Calculated properties

| Crystal | Case | Method | Remark | Reaction energy for separately adsorbed reactants and products [eV] |
|---|---|---|---|---|
| the reaction cyclo[C(CH2CH3)CH(O)CHCHCHCH]* + O* → cyclo[C(CH2CH2)CH(O)CHCHCHCH]* + OH* on Ru(10-11) | - | r2SCAN+rVV10//rev-vdW-DF2 | not checked against measurements | 0.12 |
| the reaction Me-amd* → CH3NC(CH3)NCH2* + H* on Ni(111) | Me-amd: N,N'-dimethylacetamidinate | optB88-vdW//rev-vdW-DF2 | not checked against measurements | -0.12 |